Computed values

We ran r2SCAN+U on Fe<sub>3</sub>O<sub>4</sub> (iron(II,III) oxide) (Imma) (element: Fe) and found that its main component V<sub>zz</sub> of the iron EFG tensor is 17.86 10²¹ V/m² and its Fe quadrupolar asymmetry parameter η<sub>Q</sub> is 0.21.